Calculated properties

At the DD-PBE0 on HSE06 geometries level, the Si-vacancy pair (Si_Ge–V_O) in rutile germanium dioxide (charge +1, spin 1/2, about C2v symmetry, nucleus: Ge with 6 O at 1.88 to 1.93 Å, 3.41 Å from the atom with the most spin) (remark: this charge is never the stable one; the isotropic part lacks core polarization) shows an isotropic hyperfine coupling A_iso of the ⁷³Ge nucleus of -39.1 MHz and a b(⁷³Ge) (hyperfine tensor with A∥ = a + 2b) of -1.49 MHz. According to r2SCAN on HSE06 geometries, the B-S pair (B_Ge–S_Ge) in germanium (Ge) (at the measured lattice, charge 0, spin 1/2, about Cs symmetry, nucleus: Ge with 3 Ge at 2.42 to 2.43 Å, with the most spin) (remark: the isotropic part lacks core polarization) has an isotropic hyperfine coupling A_iso of the ⁷³Ge nucleus of -173 MHz and a b(⁷³Ge) (hyperfine tensor with A∥ = a + 2b) of -22.0 MHz.